DFT results

At the CCSD(T)//PBE0-D3(BJ) level, the gas-phase reaction BBr3(C2H4) → BBr3 + C2H4 (remark: a ligand is only loosely held) shows a bond-breaking enthalpy at 298 K of 7.2 kJ mol⁻¹.
At the ωB97M(2)//PBE0-D3(BJ) level, the gas-phase reaction SnMe3(CH2SiMe3) → SnMe3 + CH2SiMe3 shows a bond-breaking enthalpy at 298 K of 302.7 kJ mol⁻¹.
According to ωB97M-V//PBE0-D3(BJ) in PySCF, the gas-phase reaction SnF2Cl2 → SnF2Cl + Cl has a bond-breaking enthalpy at 298 K of 346.5 kJ mol⁻¹.
At the ωB97M-V//PBE0-D3(BJ) level, the gas-phase reaction SiMe(OH)3 → Si(OH)3 + Me shows a bond-breaking enthalpy at 298 K of 414.4 kJ mol⁻¹, a Gibbs free energy of reaction at 298 K and 1 bar of 368 kJ mol⁻¹, a Gibbs free energy of reaction at 500 K and 1 bar of 336 kJ mol⁻¹ and a Gibbs free energy of reaction at 700 K and 1 bar of 304 kJ mol⁻¹.